{"formula": "CuN2P", "sg": "I-42d", "case": "oxygen incorporated on the nitrogen sublattice", "xc": "the study of a defect in HSE06 (with r2SCAN's lattice and size correction)", "oxygen donor binding energy below the conduction band edge with the HSE06 hybrid functional [eV]": 1.20, "acceptor transition level of the defect above the valence band maximum (HSE06) [eV]": 2.14, "HSE06 energy separation between the deepest defect level and the nearest band edge [eV]": 1.20}
{"formula": "Al2InN3", "sg": "P6_1", "case": "oxygen incorporated on the nitrogen sublattice", "xc": "the study of a defect in HSE06 (with r2SCAN's lattice and size correction)", "oxygen donor binding energy below the conduction band edge with the HSE06 hybrid functional [eV]": 0.06, "acceptor transition level of the defect above the valence band maximum (HSE06) [eV]": 3.17, "HSE06 energy separation between the deepest defect level and the nearest band edge [eV]": 0.06}